Computed values

We ran LDA on Na5LiSe3 (space group P-62m) (at 2 GPa) and found that its average volume per atom is 22.1 Å^3/atom.
When Ca₆GaN₅ (space group No. 193) is calculated with r2SCAN+D3(BJ), the calculated smallest direct gap is 1.165 eV.